1. orthorhombic ZnGdCsTeSe₂ (Cmcm): r2SCAN+rVV10 energy of formation -1.51 eV per atom
2. tetragonal Sn₃InCu₄La₂ (P4̄m2): r2SCAN meta-GGA interband ε2 (3 eV) 13, interband ε2 (5 eV) 8.6
3. RbYZnBr6 (P312): r2SCAN+rVV10 shifted to the HSE06 gap onset of direct absorption at 1 per μm 4.71 eV, calculated onset above band gap 0.08 eV, onset of direct absorption at 10 per μm 5.09 eV, direct absorption at 589 nm 0.00 per μm, efficiency of an ideal solar cell 0.5 μm thick by direct absorption 0.0 %
4. monoclinic Sn₂AgCuY₂ (Pm), 119Sn nuclear gamma resonance (NGR) spectrum: r2SCAN meta-GGA mean isomer shift against CaSnO3 or SnO2 1.69 mm/s